DFT results

Q: What does HSE06 give for S-site O in silver cadmium thallium sulfide AgCd2TlS4 (I-42m, tetragonal) (1/16 substitution) (remark: doubtful: it includes the strain energy of another functional's geometry)?
A: The energy of substitution is 0.02 eV.

Task: estimate the r2SCAN result for the calcium hafnium niobium nitride Ca4HfNb3N8 (R-3m, rhombohedral).
Answer: cell length a 6.397 Å and length of lattice vector c 16.65 Å

Q: What does N12 give for YLa5P2S4 (P1, triclinic)?
A: The mean density of states in a window of roughly ±0.4 eV centred on EF is 0.594 states/eV per atom.

Q: What does r2SCAN give for a neutral N-on-S antisite in SnSc4N2S (P-6m2, hexagonal) (32 atoms/cell)?
A: The mean outward NN displacement Δr around the defect is -0.190 Å and the greatest distance moved by any host atom is 0.190 Å.

Q: What does r2SCAN+SOC give for the lanthanum chromium carbide La2Cr2C3 (C2/m, monoclinic)?
A: The mean density of states in a window of roughly ±0.4 eV centred on EF is 0.642 states/eV per atom.

Task: estimate the r2SCAN result for a (010) slab of copper oxide Cu2O3 (Fdd2, orthorhombic) (11.9 Å thin film).
Answer: valence band maximum below the vacuum level 6.94 eV

Q: What does r2SCAN give for a neutral Hf-on-Sn antisite in a sheet of hafnium tin selenide Hf2SnSe6 (36-atom supercell, elemental reference states)?
A: The formation enthalpy is -3.83 eV.

Task: estimate the LDA result for Se-site S (next to 3 As) in Sn2As2Se5 (P-3m1, trigonal) (1/20 substitution) (remark: doubtful: it includes the strain energy of another functional's geometry).
Answer: energy of substitution 0.09 eV

Q: What does LDA give for Ir-site Pd in iridium arsenide IrAs3 (Im-3, cubic) (1/8 substitution) (remark: doubtful: it includes the strain energy of another functional's geometry)?
A: The energy of substitution is 1.20 eV.

Task: estimate the PBEsol+DMFT result for B2 FeCo (Pm-3m, cubic).
Answer: maximum long-time d-shell magnetic moment in the paramagnetic phase 2.410 Bohr magnetons and largest equal-time local magnetic moment of any d shell 2.678 Bohr magnetons

Q: What does HISS give for the (11-20) surface of Sc2Au4ZnGa (R-3m) (6.9 Å film)?
A: The work function is 4.21 eV.

Experimentally, AgF2 (Pbca) has a density of 5.942 g/cm³ (293 K).
Q: What does r2SCAN+D3(BJ) give for the silver fluoride AgF2 (Immm, orthorhombic)?
A: The cell length a is 3.412 Å, the b-axis length is 4.443 Å, the length of lattice vector c is 5.439 Å, the ρ is 5.875 g/cm^3, the avg. NN distance rNN is 2.118 Å and the average bond length from F to its 2 closest atoms is 2.118 Å.

Q: What does PET-OMAD-S (machine-learned potential) give for Mg3Rh2Cu (P4/mmm)?
A: The volume per atom is 14.7 A^3/atom.

Q: What does r2SCAN give for a neutral In vacancy (site 1 of 2) in In2CdS2Se2 (C2, monoclinic) (35 atoms/cell)?
A: The total spin moment ms of the cell is 1 Bohr magnetons and the largest on-site spin moment is 0.179 Bohr magnetons.

Task: estimate the PBEsol result for a neutral Cu interstitial defect in CrBaSeO6 (C2, monoclinic) (27 atoms/cell).
Answer: total spin moment ms of the cell 6.999 Bohr magnetons and largest on-site spin moment 2.444 Bohr magnetons

Task: estimate the PBEsol result for a (100) slab of Co2Pt5Ni3 intermetallic (C2/m, monoclinic) (4.1 Å thin film).
Answer: avg. NN distance rNN 2.470 Å, height difference between the highest and lowest nuclei in the film 3.102 Å and minimum nearest-neighbour distance 2.437 Å

Q: What does r2SCAN+rVV10 give for the lanthanum palladium silicide LaPd6Si4 (P-6m2, hexagonal)?
A: The mean density of states in a window of roughly ±0.4 eV centred on EF is 0.419 states/eV per atom.

Task: estimate the r2SCAN+rVV10 result for the nickel indium antimonide Ni2In3Sb (Fmm2, orthorhombic).
Answer: mean density of states in a window of roughly ±0.4 eV centred on EF 0.455 states/eV per atom

Q: What does LDA give for the (100) GaInSSe surface (Pmn2_1, orthorhombic) (3.9 Å thin film)?
A: The calculated bandgap energy is 1.04 eV.

Q: What does rVV10 give for an atomically thin sheet of CaOCl (C2/m, monoclinic) (1-layer slab)?
A: The formation enthalpy is -2.38 eV/atom.

Task: estimate the r2SCAN result for a neutral S vacancy (next to 4 Ni) in nickel silver sulfide Ni6AgS8 (R-3, rhombohedral) (30 atoms/cell).
Answer: mean density of states in a window of roughly ±0.4 eV centred on EF 0.509 states/eV per atom

Task: estimate the OFR2 result for BaRh4SO7 (Cm) (close pair) (remark: doubtful).
Answer: total spin moment ms of the cell 0.300 Bohr magnetons and largest on-site spin moment 0.076 Bohr magnetons

Task: estimate the PBEsol result for Br substituting for Te (site 2 of 4) in HgZn5Te6 (R3) (1 in 12) (remark: doubtful).
Answer: energy of substitution 0.76 eV

Task: estimate the LDA result for a neutral S vacancy (site 2 of 2) in Ga8TeSe5S2 (Pm) (32-atom cell, from the pure elements) (remark: doubtful: it includes the strain energy of another functional's geometry).
Answer: formation enthalpy 3.25 eV